DFT results

* Mn3Mg2O8 [R3m, No. 160]: r2SCAN+U number of 3d electrons per manganese atom in filled states 4.8, centroid of the occupied Mn 3d PDOS (E_VBM = 0) -3.89 eV, number of 2p electrons per oxygen atom in filled states 5.0, centroid of the occupied O 2p PDOS (E_VBM = 0) -2.76 eV
* RbKAu2F8 [I-4]: r2SCAN shifted to the HSE06 gap zero-frequency electronic refractive index 1.60, high-frequency dielectric constant ε∞ 2.56, real refractive index (589 nm) 1.62, long-wavelength birefringence 0.199, double refraction for 589 nm light 0.215, Abbe value 44
* MgNi5Ga4 [P4/mmm]: r²SCAN mean net atomic charge of Mg from Bader analysis 1.56 e, mean net atomic charge of Ni from Bader analysis -0.57 e, mean net atomic charge of Ga from Bader analysis 0.32 e
* Mn2ZnBa6Cl6F12 [P-3, No. 147]: r2SCAN+U on-site magnetic moment m_Mn 4.26 Bohr magnetons
* SnPbCd2K4 [Amm2, No. 38]: HSE06 computed E_gap 0.25 eV
* ScMgIr [P-62m]: r²SCAN real part ε1 of the complex permittivity for 633 nm light -2.7, dielectric loss factor ε″ at 633 nm wavelength 23
* PaCr2Na3Se6 [C2/m, No. 12]: r²SCAN absolute value of the spin moment μS at the Cr site (SOC included) 3.50 Bohr magnetons, absolute value of the spin moment μS at the Pa site (SOC included) 0.57 Bohr magnetons, total spin magnetic moment with spin-orbit coupling 7.94 μB per formula unit
* Zr2NbRu5Si2 [P4/mbm]: r²SCAN resistivity–mean free path product along the worst axis 197 ×10⁻¹⁶ Ω m²